Crystal & Symmetry & Case & Theory & Result \\
\hline
ZrTa$_{5}$Pt$_{2}$ & No. 115 & on the lattice of TiTa5Pt2 & PBEsol+SOC & D(E) averaged from about 0.2 eV below to about 0.2 eV above E$_{F}$ 0.695 states/eV per atom \\
LiZn$_{2}$ScSe$_{4}$ & No. 121 & - & optB88-vdW & orientationally averaged effective hole mass (harmonic average) 1.075 m0 \\